Cs3NaNp2O9 (P-3m1, no. 164); DFT (r2SCAN); distance to the next valence band 0.00 eV
C15H6BrF4N (P-1, no. 2); r2SCAN+rVV10; distance to the next valence band 0.15 eV
KTa5O13 (Pbcm, no. 57); DFT (r2SCAN); distance to the next valence band 0.00 eV
Ca2YPaO6 (R3, no. 146); DFT (r2SCAN); distance to the next valence band 0.03 eV
Pr2GeI2 (P-3m1, no. 164); r2SCAN+rVV10; distance to the next valence band 0.00 eV
Rb2Sn2BiSb (P3m1, no. 156); r2SCAN+rVV10; distance to the next valence band 0.33 eV
K7PbBi2B15O30 (R32); DFT (r2SCAN); distance to the next valence band 0.19 eV
Dion–Jacobson phase CsSr2Nb3O10; DFT (r2SCAN); distance to the next valence band 0.00 eV
AgCu3Ta4O12 (Im-3, no. 204); DFT (r2SCAN); distance to the next valence band 0.00 eV
CH6N2O3 (Pbcn, no. 60); r2SCAN+rVV10; distance to the next valence band 0.00 eV
Cs2Mg2SnTe4 (C2/m, no. 12); r2SCAN+rVV10; distance to the next valence band 1.00 eV
Rb7K5O6 (Amm2, no. 38); r2SCAN+rVV10; distance to the next valence band 0.00 eV